[r²SCAN] PtPd5Sc4 in C2/m, no. 12: nearest neighbours (Sc–Pd) = 2.67 Å, nearest neighbours (Sc–Pt) = 2.72 Å, nearest neighbours (Pd–Pt) = 2.80 Å
[r2SCAN+rVV10] Sr4P2O in P21/m, no. 11: nearest neighbours (Sr–O) = 2.28 Å, nearest neighbours (Sr–P) = 2.98 Å
[r²SCAN] NiIr2InB in P4/mmm: nearest neighbours (Ni–B) = 1.97 Å, nearest neighbours (Ir–B) = 2.06 Å, nearest neighbours (Ir–In) = 2.85 Å
[r2SCAN+rVV10] ScGeTe3 in P21/m, no. 11: nearest neighbours (Ge–Te) = 2.70 Å, nearest neighbours (Sc–Te) = 2.89 Å
[r2SCAN+rVV10] CrPSe2S2 in C2/m: nearest neighbours (P–S) = 2.10 Å, nearest neighbours (P–Se) = 2.17 Å, nearest neighbours (Cr–S) = 2.43 Å
[r²SCAN] Y3GeS6 in Cmc21: nearest neighbours (Ge–S) = 2.32 Å, nearest neighbours (Y–S) = 2.68 Å
[r²SCAN] Rh3MoV2 in P4/mmm, no. 123: nearest neighbours (V–Rh) = 2.63 Å, nearest neighbours (Mo–Mo) = 2.72 Å
[r²SCAN] Ru2Si in Fd-3m: nearest neighbours (Ru–Si) = 2.38 Å
[r²SCAN] LiBiAs2O7 in C2: nearest neighbours (As–O) = 1.67 Å, nearest neighbours (Li–O) = 2.07 Å, nearest neighbours (Bi–O) = 2.28 Å
[r²SCAN] AlCaGe in P-6m2, no. 187: nearest neighbours (Al–Ge) = 2.44 Å, nearest neighbours (Ca–Al) = 3.29 Å
[r²SCAN] Ga3PdSc in Pm-3m, no. 221: nearest neighbours (Pd–Ga) = 2.63 Å, nearest neighbours (Ga–Ga) = 2.76 Å, nearest neighbours (Sc–Ga) = 2.85 Å
[r2SCAN+rVV10] TlCuNpSe3 in Cmcm: nearest neighbours (Cu–Se) = 2.42 Å, nearest neighbours (Np–Se) = 2.81 Å, nearest neighbours (Tl–Se) = 3.31 Å